Simulation summary

HSE06 on r²SCAN geometries predicts that an H atom (of a hydroxyl; nearest O at 0.983 and 2.09 Å; its O has Ga at 1.94 Å (which has 4 O), Zn at 2.04 Å (4 O), Zn at 2.10 Å (4 O)) at interstitial H (charge -1; as a hydroxyl; nearest metals Ga at 2.3 Å, Zn at 2.4 Å, Zn at 2.6 Å, Zn at 2.7 Å and Zn at 3.0 Å) in amorphous Ga-Zn oxide (Ga:Zn = 1:2) (remark: such values missed their lab check, which had only other elements; a learned potential made the glass; metals trap two of the electrons, and in HSE06 such forms are almost never as stable as charge +1; includes a lasting rearrangement of the glass) has a quadrupolar coupling C_Q(²H) of 0.249 MHz and a quadrupole asymmetry parameter η of 0.02.
HSE06 on r²SCAN geometries predicts that an H atom (neighbours Ga at 1.70 Å (which has 4 O), Ga at 1.75 Å (4 O); nearest O at 2.42 and 2.43 Å) at interstitial H (charge -1; as H on metal; nearest metals Ga at 1.7 Å, Ga at 1.8 Å, Ga at 2.7 Å, Ga at 2.9 Å and Zn at 3.2 Å) in In-Ga-Zn oxide (amorphous, 1:4:1 metal atomic ratio) (remark: such values missed their lab check, which had only other elements; a learned potential made the glass; usually not the lowest form at this charge) has a quadrupolar coupling C_Q(²H) of 0.088 MHz and a quadrupole asymmetry parameter η of 0.10.
HSE06 on r²SCAN geometries gives an H atom (of a hydroxyl; nearest O at 1.019 and 1.53 Å; its O has Ga at 1.98 Å (which has 5 O), Zn at 1.98 Å (4 O), Zn at 2.00 Å (4 O)) at interstitial H (charge +1; as a hydroxyl; nearest metals Zn at 2.3 Å, Ga at 2.3 Å, Zn at 2.4 Å, Ga at 2.6 Å and Ga at 2.6 Å) in amorphous ternary oxide containing gallium and zinc in a mole ratio of 1 to 1 (remark: such values missed their lab check, which had only other elements; a learned potential made the glass) a quadrupolar coupling C_Q(²H) of 0.149 MHz and a quadrupole asymmetry parameter η of 0.04.
LAK on r²SCAN geometries gives an H atom (of a hydroxyl; nearest O at 1.014 and 1.52 Å; its O has Ga at 1.86 Å (which has 5 O), Ga at 1.96 Å (6 O)) at an O vacancy holding two H (charge +2; as one H on metal and a hydroxyl; the missing O was bonded to 1 In and 2 Ga; nearest metals Ga at 1.8 Å, Ga at 2.0 Å, In at 2.6 Å, In at 3.3 Å and In at 3.3 Å) in amorphous ternary oxide containing indium and gallium in a mole ratio of 2 to 1 (remark: such values missed their lab check, which had only other elements; a learned potential made the glass; includes a lasting rearrangement of the glass) a quadrupolar coupling C_Q(²H) of 0.152 MHz and a quadrupole asymmetry parameter η of 0.18.
r²SCAN predicts that an H atom (neighbours In at 1.78 Å (which has 4 O), Zn at 1.94 Å (4 O), Ga at 2.11 Å (5 O); nearest O at 2.36 and 2.41 Å) at an O vacancy with one H 3.9 Å away (charge -1; as H on metal; the missing O was bonded to 1 In and 2 Ga; the metals nearest to the vacant site are In at 1.4 Å, Ga at 1.7 Å, Zn at 2.2 Å, Ga at 2.8 Å and Zn at 3.6 Å) in amorphous In-Ga-Zn oxide (In:Ga:Zn = 1:2:1) (remark: such values missed their lab check, which had only other elements; a learned potential made the glass; metals trap two of the electrons, and in HSE06 such forms are almost never as stable as charge +1; the sign means little, as η is near 1) has a quadrupolar coupling C_Q(²H) of 0.044 MHz and a quadrupole asymmetry parameter η of 0.92.
r²SCAN predicts that an H atom (of a hydroxyl; nearest O at 0.968 and 3.02 Å; its O has Zn at 2.02 Å (which has 4 O), Zn at 2.10 Å (4 O), Zn at 2.10 Å (4 O)) at an O vacancy holding two H (charge +2; as one H on metal and a hydroxyl; the missing O was bonded to 1 Ga and 3 Zn; nearest metals Ga at 1.8 Å, Zn at 1.9 Å, Zn at 2.5 Å, Ga at 3.2 Å and Zn at 3.2 Å) in amorphous ternary oxide containing gallium and zinc in a mole ratio of 1 to 5 (remark: such values missed their lab check, which had only other elements; a learned potential made the glass) has a quadrupolar coupling C_Q(²H) of 0.301 MHz and a quadrupole asymmetry parameter η of 0.02.
HSE06 on r²SCAN geometries gives an H atom (neighbours In at 1.82 Å (which has 4 O), Ga at 1.85 Å (4 O); nearest O at 2.43 and 2.45 Å) at interstitial H (charge -1; as H on metal; nearest metals In at 1.8 Å, Ga at 1.9 Å, In at 2.5 Å, Zn at 2.6 Å and In at 3.2 Å) in amorphous In-Ga-Zn oxide (In:Ga:Zn = 2:3:1) (remark: such values missed their lab check, which had only other elements; a learned potential made the glass; usually not the lowest form at this charge) a quadrupolar coupling C_Q(²H) of 0.058 MHz and a quadrupole asymmetry parameter η of 0.44.